1. ScTaRuIr in F-43m: r²SCAN electronic density of states near the Fermi level (within about 0.4 eV) 0.796 states/eV per atom
2. La3TiAl2O9 in Cmmm, neutral Al vacancy, 30-atom cell: HSE06 electronic density of states near the Fermi level (within about 0.4 eV) 0.000 states/eV per atom, total magnetization of the cell 1 μB, maximum local spin moment 0.645 μB
3. Co3PtPd2 in P3m1, #156, Zn_Pd center (site 1 of 2), 12.5% Zn: SOGGA11 electronic density of states near the Fermi level (within about 0.4 eV) 1.165 states/eV per atom, spin polarisation of the electronic states near the Fermi level -63.15 %, total magnetization of the cell 24.3 μB, maximum local spin moment 1.942 μB
4. Pd3Au2Al in Cmmm, #65: r²SCAN+SOC electronic density of states near the Fermi level (within about 0.4 eV) 0.287 states/eV per atom
5. MgScAu2 in P63/mmc, #194: HSE03 electronic density of states near the Fermi level (within about 0.4 eV) 0.468 states/eV per atom
6. Y2CrAgC in P4/mmm, In substituting for Ag, 1 in 6: rev-vdW-DF2 electronic density of states near the Fermi level (within about 0.4 eV) 0.587 states/eV per atom, spin polarisation of the electronic states near the Fermi level -19.09 %, total magnetization of the cell 14.34 μB, maximum local spin moment 2.539 μB
7. LaYSbO2 in I4mm, #107, N_O center, 1 in 10: r²SCAN+D3(BJ)-ATM electronic density of states near the Fermi level (within about 0.4 eV) 0.168 states/eV per atom
8. Ca2AgZn3Sn4 in C222: r²SCAN-L electronic density of states near the Fermi level (within about 0.4 eV) 0.250 states/eV per atom